{"formula": "free-standing (001) slab of polar orthorhombic (Pca21) HfO2 with 12 cation layers", "case": "polar along c, each face carrying 2 H2O per 26 Å² cell, with 1 H⁺ fewer on the positive face and 1 more on the negative face", "xc": "r2SCAN+rVV10", "remark": "not checked against measurements", "effective coordination number in cation layer 1 (counted from the polarization's positive face)": 6.8, "effective coordination number in cation layer 2 (counted from the polarization's positive face)": 6.8, "effective coordination number in cation layer 3 (counted from the polarization's positive face)": 6.8, "effective coordination number in cation layer 4 (counted from the polarization's positive face)": 6.8, "effective coordination number in cation layer 5 (counted from the polarization's positive face)": 6.8, "effective coordination number in cation layer 6 (counted from the polarization's positive face)": 6.8}
{"formula": "free-standing (010) slab of nonpolar orthorhombic (Pbcn) ZrO2 with 5 cation layers", "case": "5.0 x 5.6 x 5.2 Å reference cell for hkl, uncovered surfaces", "xc": "r2SCAN+rVV10", "remark": "not checked against measurements; the Pbcn crystal isn't quite a minimum; it may have no barrier to the lower form; only metastable", "effective coordination number in cation layer 1 (counted from the face with the higher vacuum level)": 5.0, "effective coordination number in cation layer 2 (counted from the face with the higher vacuum level)": 5.9, "effective coordination number in cation layer 3 (counted from the face with the higher vacuum level)": 5.8, "effective coordination number in cation layer 4 (counted from the face with the higher vacuum level)": 5.9, "effective coordination number in cation layer 5 (counted from the face with the higher vacuum level)": 5.0}
{"formula": "free-standing (110) slab of polar orthorhombic (Pca21) Hf0.5Zr0.5O2 with 8 cation layers", "case": "P ∥ c, alternating Hf/Zr planes, ε_biaxial = -3%, clean", "xc": "r2SCAN+rVV10", "remark": "not checked against measurements; it may have no barrier to the lower form; only metastable", "effective coordination number in cation layer 1 (counted from the surface, mean of both faces)": 5.4, "effective coordination number in cation layer 2 (counted from the surface, mean of both faces)": 6.7, "effective coordination number in cation layer 3 (counted from the surface, mean of both faces)": 6.9, "effective coordination number in cation layer 4 (counted from the surface, mean of both faces)": 6.8}